{"formula": "Ca1 Sb2 Zn2", "sg": "P-3m1", "case": "antimony self-interstitial", "xc": "HSE06", "remark": "further charges may be stable", "(0/-1) acceptor level above the valence band [eV]": 0.00, "(0/-1) acceptor level below the conduction band [eV]": 0.50}
{"formula": "Ca1 Cr1 O8 P2(11-2) surface", "sg": "C2/m", "case": "outermost layer O, subsurface O, from the bulk band edges", "xc": "HSE06", "E_vac − E_CBM [eV]": 6.95}